Computed values

Compound	Symmetry	Case	Theory	Remark	Result
AlCuNi	Imm2	-	optPBE-vdW	-	electronic DOS in a window of about ±0.2 eV centered on the Fermi energy 0.472 states/eV per atom; Fermi velocity averaged over the Fermi surface 6.270 10⁵ m/s; directionally averaged bare plasma frequency 6.899 eV; bulk resistivity × MFP, directional mean 7.289 10⁻¹⁶ Ω m²
AuSr₂	Cmce	lattice fixed to that of Ba₂Au	v2-sregTM	-	electronic DOS in a window of about ±0.2 eV centered on the Fermi energy 0.800 states/eV per atom
AgSr₂	Pnnm	-	AM05	-	electronic DOS in a window of about ±0.2 eV centered on the Fermi energy 0.592 states/eV per atom
Ru₂Sc₃Zn	P4/mmm	-	vdW-DF2	-	electronic DOS in a window of about ±0.2 eV centered on the Fermi energy 0.689 states/eV per atom
TiHfSi	P4/nmm	-	r2SCAN	-	electronic DOS in a window of about ±0.2 eV centered on the Fermi energy 0.778 states/eV per atom; directionally averaged bare plasma frequency 3.934 eV; in-plane Drude plasma frequency 4.337 eV; Drude plasma energy ħω_p along the c axis 2.970 eV; bulk resistivity × MFP, directional mean 11.93 10⁻¹⁶ Ω m²; bulk resistivity × MFP, basal plane 9.725 10⁻¹⁶ Ω m²
Nb₃Ti₅	P4/mmm	-	r2SCAN	-	electronic DOS in a window of about ±0.2 eV centered on the Fermi energy 1.690 states/eV per atom
WTa₅	P4/mmm	-	PBEsol	-	electronic DOS in a window of about ±0.2 eV centered on the Fermi energy 1.094 states/eV per atom
ZnPt₂Rh	Cmmm	biaxial ε∥ = -3%, (001) plane	r2SCAN+SOC	-	electronic DOS in a window of about ±0.2 eV centered on the Fermi energy 0.755 states/eV per atom; Fermi velocity averaged over the Fermi surface 4.678 10⁵ m/s; strain energy Es 35.28 meV/atom; average in-plane stress (σxx + σyy)/2 (tensile > 0) -12.63 GPa
orthorhombic CuSrO₂	-	biaxial ε∥ = -1%, (010) plane	LDA	doubtful: a missing or small moment may come from starting with too little spin, or none	electronic DOS in a window of about ±0.2 eV centered on the Fermi energy 0.173 states/eV per atom
TiNb3	Fm-3m	-	vdW-DF-cx	-	electronic DOS in a window of about ±0.2 eV centered on the Fermi energy 1.735 states/eV per atom; Fermi velocity averaged over the Fermi surface 4.190 10⁵ m/s
NbHfN₂	Pmm2	-	r2SCAN+SOC	-	electronic DOS in a window of about ±0.2 eV centered on the Fermi energy 0.535 states/eV per atom; Fermi velocity averaged over the Fermi surface 3.306 10⁵ m/s
AgSbSn	Amm2	-	optB86b-vdW	-	electronic DOS in a window of about ±0.2 eV centered on the Fermi energy 0.378 states/eV per atom; Fermi velocity averaged over the Fermi surface 9.632 10⁵ m/s